{"formula": "orthorhombic Mn3Al4", "sg": "Immm, no. 71", "case": "(100) face", "xc": "r²SCAN", "surface energy per unit area [J m-2]": 1.24}
{"formula": "CdBeS2", "sg": "I-42d", "xc": "r²SCAN", "G [GPa]": 35, "modulus of elasticity [GPa]": 91}
{"formula": "Pb2SeS", "sg": "R-3m", "case": "temperature: 600, bands: hse06, doping: 20", "xc": "Boltzmann transport with scattering in proportion to the density of states (r2SCAN's bands fitted to HSE06's, with spin-orbit coupling)", "n-type Seebeck coefficient S (n = 10²⁰ cm⁻³, T = 600 K, scattering rate ∝ DOS) [uV/K]": -32, "thermopower at p = 10²⁰ cm⁻³ and T = 600 K with a scattering rate proportional to the density of states [uV/K]": 27}
{"formula": "monoclinic bismuth arsenate (BiAsO4)", "sg": "P2_1/c, no. 14", "xc": "r²SCAN", "calculated Kane energy parameter of the lowest vertical band-to-band transition [eV]": 0.59}
{"formula": "monoclinic ZnTi5N6", "sg": "C2/m, no. 12", "xc": "r2SCAN+DMFT at 600 K with no U on the anions", "conductivity spectral weight from 0 to 0.5 eV in DMFT, normalised to its band-theory value [%]": 91, "DMFT-calculated visible light transmission (VLT) through a 10 nm layer [%]": 71.6, "solar absorptance α_s of the smooth metallic surface (DMFT) [%]": 46, "DMFT-calculated linear absorption coefficient for 633 nm light [per μm]": 33.9, "reflectivity at 633 nm (DMFT) [%]": 43, "energy gap of the paramagnetic phase in the DMFT optical-response calculation [eV]": 0.0}
{"formula": "orthorhombic SrRhGe2", "sg": "Cmcm, no. 63", "case": "(150) face", "xc": "r²SCAN", "work function Φ [eV]": 3.48}
{"formula": "orthorhombic Al5Sb3Te3", "sg": "Pmm2, no. 25", "xc": "r²SCAN", "piezoelectric d coefficient for hydrostatic loading [pC/N]": 1.45, "minimum principal strain per unit electric field along the polar axis [pC/N]": 0.1, "maximum shear piezoelectric coefficient [pC/N]": 4.2, "max. thickness-shear k² [%]": 0.6}
{"formula": "monoclinic Ca5CrN5", "sg": "C2/m, no. 12", "case": "temperature: 300, mass of: Ca, mass: 87.6", "xc": "Boltzmann equation in r2SCAN+rVV10, with Ca's mass set to 87.6", "orientation-averaged phonon thermal conductivity at room temperature from the Boltzmann transport equation using r²SCAN and a modified mass for one element [W/(m·K)]": 3.48, "r2SCAN Boltzmann-transport lattice thermal conductivity κ_l along the best-conducting direction at room temperature after mass substitution on one element [W/(m·K)]": 4.13, "lattice thermal conductivity along the least conductive direction at room temperature (BTE, r2SCAN, one element's atomic mass modified) [W/(m·K)]": 2.41, "lattice thermal conductivity anisotropy κ_max/κ_min at room temperature with one element's mass changed (BTE, r2SCAN)": 1.71, "κ_lat (avg., isotopically pure, 300 K, r2SCAN-BTE, mass of one element modified) [W/(m·K)]": 3.50, "average phonon linewidth-to-frequency ratio at room temperature from the r2SCAN Boltzmann transport equation with the mass of one element modified [%]": 2.48}
{"formula": "CaMg2P2", "sg": "P-3m1", "xc": "G0W0 from r2SCAN", "calculated E_g^dir (G0W0+SOC) [eV]": 3.65, "calculated offset of the smallest direct gap above the band gap in G0W0 with SOC [eV]": 1.03}
{"formula": "Ca2MgWO6", "sg": "P21/c", "xc": "MPB, on r2SCAN with the gap of HSE06", "smallest centre-to-centre separation of a waveguide pair at λ = 450 nm [nm]": 725}
{"formula": "orthorhombic YMg3Rh", "sg": "Cmcm, no. 63", "xc": "r²SCAN", "crystallographic density D_x [g/cc]": 3.35, "energy relative to the most stable decomposition products [meV per atom]": 240, "cohesive energy of the solid [eV atom⁻¹]": 3.10, "electronic density of states at the Fermi level N(E_F) [per eV per atom]": 0.58}
{"formula": "LuAuO2", "sg": "R-3m", "xc": "HSE", "HSE06 lattice thermal conductivity in the a direction at room temperature from the phonon BTE [W/(m·K)]": 13.58, "κ_L along b at room temperature (BTE, HSE06) [W/(m·K)]": 13.58, "lattice thermal cond. κ_latt ∥ c (T = 300 K, HSE06, Boltzmann eq.) [W/(m·K)]": 20.14, "thermal-conductivity-weighted median phonon mean free path at room temperature from HSE06 BTE calculations [nm]": 97.8, "directionally averaged lattice thermal conductivity κ_L of the isotopically pure crystal at room temperature from the HSE06 phonon BTE [W/(m·K)]": 15.77, "proportion of heat-carrying phonon scattering due to 4-phonon interactions at room temperature (Peierls-Boltzmann equation, HSE06 hybrid functional) [%]": 13.8}
{"formula": "triclinic CsGeTaS5", "sg": "P-1, no. 2", "xc": "r²SCAN", "cell volume per atom [A^3/atom]": 27.6}
{"formula": "hexagonal SrCa2Y6O12", "sg": "P-6, no. 174", "case": "temperature: 300, mass of: Sr, mass: 137.3", "xc": "Boltzmann equation in r2SCAN, with Sr's mass set to 137.3", "off-diagonal share of the phonon thermal conductivity at room temperature from r2SCAN Boltzmann transport with one atomic species assigned a different mass [%]": 37.12, "Γ_4ph/Γ_total of heat-carrying phonons at room temperature (r2SCAN, BTE, mass of one element changed) [%]": 13.7, "Λ_50 at room temperature (phonon BTE, r2SCAN, mass of one element changed) [nm]": 2.5, "r2SCAN phonon thermal conductivity in the a direction at room temperature from Boltzmann transport theory with one element's mass artificially altered [W/(m·K)]": 1.17, "κ_l,b (300 K, BTE, r2SCAN, mass substitution on one element) [W/(m·K)]": 1.17, "c-axis lattice thermal conductivity at room temperature from the Boltzmann transport equation in r2SCAN with the atomic mass of one element altered [W/(m·K)]": 2.86}
{"formula": "rhombohedral La2Pt", "sg": "R-3m, no. 166", "xc": "r²SCAN", "G [GPa]": 11, "modulus of elasticity [GPa]": 28}
{"formula": "tetragonal BiIn3Te2", "sg": "I4/mmm, no. 139", "xc": "r2SCAN+rVV10", "total magnetic moment per atom [μB per atom]": 0.00}
{"formula": "rock-salt tantalum carbide", "sg": "Fm-3m, no. 225", "expt.": "shear modulus = 221 GPa, Young's modulus = 560 GPa", "xc": "GGA-PBEsol", "G [GPa]": 232, "modulus of elasticity [GPa]": 570}
{"formula": "trigonal ordered CuGa0.5Al0.5O2", "sg": "P-3m1, no. 164", "xc": "r²SCAN", "min. mode Gruneisen parameter at Γ (wavenumbers over 50 cm⁻¹)": -1.77, "Grüneisen parameter γ of the highest Γ-point mode": 1.05, "pressure coefficient of the highest zone-center phonon frequency [cm⁻¹ per GPa]": 4.80, "maximum zone-center phonon frequency without the nonanalytic correction [cm-1]": 793, "pressure derivative of the highest Raman-active phonon frequency [cm⁻¹ per GPa]": 5.21, "B (hydrostatic compression) [GPa]": 173}
{"formula": "orthorhombic Y3Ge4", "sg": "Cmcm, no. 63", "xc": "r2SCAN+rVV10", "crystallographic density D_x [g/cc]": 6.03, "energy relative to the most stable decomposition products [meV per atom]": -1, "cohesive energy of the solid [eV atom⁻¹]": 5.09, "electronic density of states at the Fermi level N(E_F) [per eV per atom]": 0.28}
{"formula": "LiCo3Ga4", "sg": "Pmmm", "xc": "r²SCAN", "cell volume per atom [A^3/atom]": 12.1}
{"formula": "TmMn2O6", "sg": "P-31m", "xc": "r²SCAN", "G [GPa]": 70, "modulus of elasticity [GPa]": 186}
{"formula": "BaCa2MgSi2O8", "sg": "P-3", "xc": "r²SCAN", "crystallographic density D_x [g/cc]": 4.08, "energy relative to the most stable decomposition products [meV per atom]": -8, "cohesive energy of the solid [eV atom⁻¹]": 6.12}
{"formula": "CdI2-type ytterbium(II) iodide", "xc": "HSE", "calculated direct gap E_g^dir [eV]": 3.27}
{"formula": "monoclinic Ni2AlP", "sg": "P2_1/c, no. 14", "xc": "r²SCAN", "intermediate-to-maximum principal plasma frequency ratio": 0.85, "solar-weighted absorptance of a planar surface [%]": 47, "T_vis (daylight, 200 nm thick film) [%]": 0.00, "Q_LSP (−ε′/ε″) at 555 nm": 0.00, "reflectance R at λ = 555 nm [%]": 50, "reflectance contrast between polarisations at 555 nm [points]": 9}